{"compound": "NbVAl6", "space_group": "P4/mmm", "method": "PBEsol+DMFT", "largest local d moment surviving at long times in the paramagnet [μB]": 0.162, "max. instantaneous d moment [μB]": 1.839, "quasi-particle mass in units of the bare band mass": 1.183}
{"compound": "RuNi7", "space_group": "Fm-3m", "method": "DFT-PBEsol", "cell volume per atom [Å³ per atom]": 10.8}
{"compound": "TlF", "space_group": "P4/nmm", "system": "at 1 GPa", "method": "HSE06+BSE", "index of refraction n at a wavelength of 589 nm accounting for electron-hole attraction": 2.656, "measured": "TlF (Pbcm) at ambient pressure: refractive index = 2.055 (at 589 nm)"}
{"compound": "As₂SSe₂", "space_group": "#166", "method": "rev-vdW-DF2", "electron band mass [mₑ]": 0.12}
{"compound": "Cu", "space_group": "Fm-3m", "system": "+1.5% biaxial strain in the (110) plane, other dimensions held", "method": "DFT-PBEsol", "average DOS within approximately ±0.2 eV of the Fermi level [states/eV per atom]": 0.304, "average Fermi velocity [10⁵ m/s]": 10.78, "Drude ħω_p (rms average over x, y and z) [eV]": 8.957, "directionally averaged resistivity–mean free path product [10⁻¹⁶ Ω m²]": 6.646, "average in-plane stress (σxx + σyy)/2 (tensile > 0) [GPa]": 5.395, "measured": "unstrained Cu (Fm-3m): plasma energy = 9.3 eV (bulk, Drude parameter)"}
{"compound": "Zn5Se3STe", "space_group": "Cm", "system": "+1% biaxial strain in the (001) plane", "method": "Stillinger-Weber (force field)", "cell volume per atom [Å³ per atom]": 23.6}
{"compound": "Ag₂LaSi₂", "space_group": "#123", "method": "DFT (LDA)", "average DOS within approximately ±0.2 eV of the Fermi level [states/eV per atom]": 0.401}
{"compound": "BaMnNiSb₂", "space_group": "#22", "method": "DFT-HSE06", "remark": "doubtful: it relaxed to a cell whose proportions differ from the given one's by over 8%", "cell volume per atom [Å³ per atom]": 26.4}
{"compound": "ZnInAlSe₃S", "space_group": "#1", "method": "PET-OMAD-S (machine-learned potential)", "formation enthalpy [eV per atom]": -0.71}
{"compound": "Sr₂GaO₃H", "space_group": "#107", "method": "DFT-r2SCAN", "lowest zone-center optical phonon frequency (negative if imaginary) [1/cm]": 117.1, "direction-averaged optical dielectric constant": 3.772, "n_avg (long-wavelength limit, mean over directions)": 1.942, "birefringence (ne − no)": -0.004}
{"compound": "InGaN₂", "space_group": "#156", "system": "at p = 1.5 GPa", "method": "GFN1-xTB (tight binding)", "cell volume per atom [Å³ per atom]": 14.7}
{"compound": "Nb₂O₂IBr₃", "space_group": "#1", "system": "uniaxial strain ∥ [010]: +2%", "method": "DFT (LDA)", "calculated bandgap energy [eV]": 0.66}
{"compound": "HfTiSn₂C₄", "space_group": "#156", "system": "(11-20)-plane biaxial strain: -2%", "method": "GW (G₀W₀@r²SCAN)", "calculated bandgap energy [eV]": 1.75}
{"compound": "Ta₁₀MoW", "space_group": "#12", "method": "DFT (LDA)", "average DOS within approximately ±0.4 eV of the Fermi level [states/eV per atom]": 1.135}
{"compound": "MgTaSb", "space_group": "P4/nmm", "method": "MS-B86bl", "cell volume per atom [Å³ per atom]": 21.2}
{"compound": "B1 aluminum nitride", "system": "(001)-plane biaxial strain: -0.5%", "method": "PBEsol on HSE06 bands with spin–orbit coupling", "orientation-averaged electron mobility at room temperature [cm²/Vs]": 794.4, "average electron mobility in the strained plane at room temperature [cm²/Vs]": 754.3, "out-of-plane component of the electron mobility μn under in-plane strain (300 K) [cm²/Vs]": 874.6, "hole mobility at room temperature averaged over x, y and z [cm²/Vs]": 104.4, "hole mobility at room temperature averaged over directions in the strained plane [cm²/Vs]": 101.4, "300 K hole mobility in the direction normal to the strained plane [cm²/Vs]": 110.3, "measured": "unstrained AlN (P63mc): electron mobility = 426 cm²/(V s), hole mobility = 14 cm²/(V s) (298 K)"}
{"compound": "Ag₂SnS₂Te", "space_group": "#44", "method": "DFT-r2SCAN", "cell volume per atom [Å³ per atom]": 27.3}
{"compound": "K₂CdGeS₄", "space_group": "#5", "method": "r²SCAN+D3(BJ)", "direction-averaged hole mass mh (harmonic mean) [mₑ]": 1.023}
{"compound": "Ni₂CuAl₄", "space_group": "#139", "method": "DFT-r2SCAN", "formation enthalpy [eV per atom]": -0.43}
{"compound": "NbWS₄", "space_group": "#10", "method": "BEEF-vdW", "formation enthalpy [eV per atom]": -0.80}
{"compound": "PdCo₂InSb", "space_group": "#156", "method": "DFT-r2SCAN", "average DOS within approximately ±0.2 eV of the Fermi level [states/eV per atom]": 0.673, "GH [GPa]": 56.13, "VRH Young's modulus [GPa]": 148.6, "elastic stiffness constant C11 [GPa]": 227.7, "elastic stiffness constant C12 [GPa]": 134.0, "elastic stiffness constant C13 [GPa]": 76.63}
{"compound": "zirconium disulfide", "space_group": "#166", "method": "r²SCAN+D3(BJ)", "lowest zone-center optical phonon frequency (negative if imaginary) [1/cm]": 24.47}
{"compound": "zinc molybdate", "space_group": "#13", "system": "uniaxial strain ∥ [001]: +3%", "method": "DFT-r2SCAN", "strain energy [meV atom⁻¹]": 5.903, "uniaxial normal stress (compression negative) [GPa]": 5.796}
{"compound": "Ag₂ZnCl₄", "space_group": "#82", "method": "DFT-r2SCAN", "unit cell dimension a [Å]": 5.714, "length of lattice vector c [Å]": 10.96, "ρ_calc [g/cm3]": 3.925, "mean nearest-neighbor separation [Å]": 2.367}
{"compound": "Mg₂Co₃Ga", "space_group": "#166", "system": "biaxially strained by +2% in the (0001) plane, cell otherwise fixed", "method": "PBEsol+SOC", "average DOS within approximately ±0.2 eV of the Fermi level [states/eV per atom]": 0.918, "maximum atom-resolved spin moment [μB]": 1.341, "magnitude of the largest atomic orbital magnetic moment [μB]": 0.096}
{"compound": "Nb₃TiC₂Ge₂", "space_group": "#156", "method": "r²SCAN+SOC", "cell volume per atom [Å³ per atom]": 14.1}
{"compound": "CoRh₂In", "space_group": "#225", "method": "DFT-PBEsol", "ΘD (elastic) [K]": 292.6}
{"compound": "NaBeAs", "space_group": "#187", "method": "WC", "direction-averaged hole mass mh (harmonic mean) [mₑ]": 0.521}
{"compound": "HgZn2CdTe4", "space_group": "Pm", "method": "DFT-HSE06", "ρ_calc [g/cm3]": 6.188, "mean nearest-neighbor separation [Å]": 2.702, "unit cell dimension a [Å]": 6.354, "b-axis lattice constant [Å]": 4.482, "length of lattice vector c [Å]": 8.992, "angle β between the conventional lattice vectors a and c [°]": 90.03}
{"compound": "Ba2SrAs2", "space_group": "P-3m1", "method": "revTPSS", "remark": "doubtful: it includes the strain energy of another functional's geometry", "formation enthalpy [eV per atom]": -1.14}
{"compound": "BaTiN₂", "space_group": "#129", "method": "DFT (LDA)", "remark": "doubtful", "direction-averaged hole mass mh (harmonic mean) [mₑ]": 0.721}
{"compound": "Ca₂SiGeO₆", "space_group": "#225", "method": "DD-r²SCANH", "calculated smallest valence-to-conduction band gap at the same k-point [eV]": 5.565}